First-principles data

Crystal	Space group	Case	Functional	Remark	Result
Ti2Mo2CN(010) surface	Imm2	8.4-Å-thick slab	r2SCAN	-	surface energy 2.06 J/m2
InGaAlAsSb2	P1	-	r2SCAN	-	lattice constant a 4.344 Å; lattice constant b 6.144 Å; lattice constant c 7.488 Å; density 5.092 g/cm³; mean distance to the nearest neighbour 2.559 Å; mean distance from Ga to its 4 nearest neighbours 2.609 Å
CsPO3	Pnma	neutral O vacancy (2-fold site), 40-atom cell, from the pure elements	PBEsol	-	defect formation energy 3.99 eV
keutschite (AgCu2AsS4)	-	neutral S antisite on the As site (S_As), supercell size: 40 atoms, reference: pure elements	PBEsol	-	defect formation energy 1.77 eV
VW2	I4/mmm	Ti at the vanadium position (Ti_V), on 1 of 9 sublattice sites	r²SCAN+rVV10	-	density of states within about 0.4 eV of the Fermi level 0.581 states/eV per atom
CdCN2	R-3m	Ru substituting for Cd, 1 in 8	HSE06	-	substitution energy 1.31 eV
LaYOs4	F-43m	neutral vacant La site (Va_La), supercell size: 48 atoms, reference: pure elements	PBEsol	-	defect formation energy 3.61 eV
HgGa4Sb4Te	R3m	-	PBEsol	without LO-TO splitting	top optical phonon 216 cm-1
L12 NbRu3	-	-	PET-MAD-S 1.6 (machine-learned potential)	-	volume 14.5 Å³/atom
Ta2WVS8	P3m1	-	N12	-	density of states within about 0.4 eV of the Fermi level 0.465 states/eV per atom; spin polarisation near the Fermi level -9.27 %; largest spin moment on one atom 0.791 μB
TiVRhGa	F-43m	-	r²SCAN+D3(BJ)-ATM	-	volume 14.3 Å³/atom
Ti3CuAg2S8	R-3m	-	PBEsol	-	bulk modulus 90 GPa
Ru5CuAl6	Immm	-	r²SCAN+rVV10	-	density of states within about 0.4 eV of the Fermi level 0.492 states/eV per atom
Sc2SiSe	R-3m	(11-20) surface, 7.6 Å film	r²SCAN+SOC	-	work function 4.07 eV
Zr2Pd9Al	P4/mmm	Ta at the Zr position (Ta_Zr), on 1 of 4 sublattice sites	r²SCAN+SOC	-	density of states within about 0.4 eV of the Fermi level 0.151 states/eV per atom
Cs2LuAgF6(110) surface	Fm-3m	6.4-Å-thick slab	HSE06	-	electron affinity 2.64 eV
NbSeSI2	P-1	-	r²SCAN+D3(BJ)	-	mean electron mass 1.19 m_e
WSTe	R3m	atomically thin sheet, 1L	GW (G0W0 from r²SCAN)	-	calculated smallest direct gap 2.541 eV
cubic RbNiF3	Pm-3m	-	SOGGA11	-	largest spin moment on one atom 1.528 μB
HfTiNbN3	P3m1	-	PBEsol	-	density of states within about 0.2 eV of the Fermi level 0.378 states/eV per atom; shear modulus (Hill average) 173.8 GPa; Young's modulus (Hill average) 436.3 GPa; elastic constant C11 509.3 GPa; elastic constant C12 157.1 GPa; elastic constant C13 218.5 GPa
Y5Ga2Sn	Fmmm	neutral Sn antisite on the Ga site (Sn_Ga), 32-atom supercell	HSE06	-	density of states within about 0.4 eV of the Fermi level 0.695 states/eV per atom
Ti3TaAl2N2	P3m1	-	HSE12	-	density of states within about 0.4 eV of the Fermi level 0.296 states/eV per atom
Co6Zn2CdSi3	Cmmm	-	PBEsol	doubtful: it relaxed to a cell whose proportions differ from the given one's by over 8%	energy of formation -0.37 eV/atom
Sr3Cu2O7	I4/mmm	Ca at the Sr position (Ca_Sr) (9-fold site), on 1 of 12 sublattice sites	rev-vdW-DF2	doubtful: it includes the strain energy of another functional's geometry	substitution energy 0.09 eV